Simulation summary

Q: What does r2SCAN give for antiperovskite Ti3InC (Pm-3m)?
A: The elongation of the equilibrium morphology is 1, the flatness of the minimum-surface-energy crystal shape is 1, the area fraction of the dominant facet family in the Wulff shape is 60.9 %, the area-weighted mean surface energy from the Wulff construction is 2.17 J/m2, the ΔEf (5 nm particle) is -0.380 eV/atom and the sphericity of the Wulff shape is 0.93.

Q: What does r2SCAN+rVV10 give for V₄SiSe₄S₄ (I4̄m2)?
A: The volume is 18.9 A^3/atom.

Q: What does r2SCAN give for MnV₃Ta₂ (R3̄m)?
A: The volumetric mass density is 10.93 g cm⁻³, the ΔE vs. competing phases is -38 meV per atom, the cohesive energy of the solid is 5.72 eV/atom and the D(EF) is 0.39 per eV per atom.

Q: What does r2SCAN give for the (111) Ni₂₇TiSi₂₆ surface (Pm3̄m) (treated as non-magnetic) (remark: perhaps lowered by a distortion)?
A: The surface formation energy is 0.76 J/m2.

Task: estimate the r2SCAN result for the (112̄3) ZnKAs surface (P6₃/mmc).
Answer: surface formation energy 0.50 J/m2

Q: What does r2SCAN give for Al₃ZnCu₆ (P2₁/m)?
A: The B0 is 141 GPa.

Task: estimate the r2SCAN+rVV10 result for In₇CoAs₈S₃₂ (I4̄) (remark: the magnetic order is undecided).
Answer: maximum local moment m_max 2.42 μB, saturation magnetic polarisation Js 0.04 T and FM stabilisation energy against the most favourable competing order -1 meV per magnetic atom

Task: estimate the r2SCAN+rVV10 result for AlGeSe₃ (P3̄1m).
Answer: B0 36 GPa

Task: estimate the PBEsol result for the (112) V₂Nb₅ surface (I4/mmm).
Answer: surface formation energy 2.50 J/m2

Task: estimate the the study of adsorption in BEEF-vdW (on RPBE's structures) result for the (010) ZnBe₂Zr₂ surface (Cmmm).
Answer: standard deviation of the hydrogen adsorption energy over the BEEF-vdW ensemble 0.07 eV

Q: What does r2SCAN give for C36 NbZn2 (P63/mmc)?
A: The shear modulus of elasticity is 95 GPa and the E is 238 GPa.

Task: estimate the r2SCAN+U result for the (102) Ti₂Fe₄O₉ surface (P1) (on: anion).
Answer: ΔE_H* (anion site) -1.11 eV